HfO2(001) (monoclinic, clean surface), surface Hf atom (bonded to 5 O, and to Cl of the adsorbate; 0.9 Å below the adsorbate-free surface's top heavy atom; one of 2 alike) beside intact adsorbed SiCl4, adsorbate coverage of 0.95 per nm² / r2SCAN+rVV10 (remark: the surface is metastable, as it has a lower form; at best metastable, as a reacted form is lower) / shortest bond length Hf-O 1.98 Å / longest bond length Hf-O 2.42 Å / bond length Hf-Cl (to the adsorbate) 2.54 Å